When a surface Hf atom (bonded to 6 O, and to S of the adsorbate; 3.3 Å below the adsorbate-free surface's top heavy atom) beside intact adsorbed PhSH on am-HfO$_{2}$ with a surface OH concentration of 6.7 per nm² (surface coverage 0.84 nm⁻²) is calculated with HSE06 ΔSCF on r2SCAN+rVV10 geometries (remark: its lab check passed, but had no case like this; one small patch, and a learned potential made the glass; less sure for a transition metal in a compound), the core-level Hf 4f7/2 binding-energy shift (relative to the substrate's own line) is 0.26 eV.
When a Hf atom (in C7H12HfNO2; bonded to 2 O, N and 5 C, and to O of the surface) of the adsorbed product of the step O-Hf(C5H5)(NMe2)2* + H2O2 → O-Hf(C5H5)(NMe2)(OOH)* + HNMe2 (earlier: HfCp(NMe2)3 binds at O-H and loses NMe2 as HNMe2) on (101)-oriented α-cristobalite SiO$_{2}$ with a single-silanol surface concentration of 4.9 × 10¹⁴ cm⁻² (surface coverage 0.61 nm⁻²) is calculated with r2SCAN ΔSCF on r2SCAN+rVV10 geometries (remark: not checked against measurements; the product may have lower forms; less sure for a transition metal in a compound), the core-level Hf 4f7/2 binding-energy shift (relative to Hf bonded to 3 N and 5 C in gaseous HfCp(NMe2)3) is 0.98 eV, the initial-state part of the Hf 4f7/2 shift (relative to Hf bonded to 3 N and 5 C in gaseous HfCp(NMe2)3) is 1.24 eV and the final-state (screening) part of the Hf 4f7/2 shift (relative to Hf bonded to 3 N and 5 C in gaseous HfCp(NMe2)3) is -0.26 eV.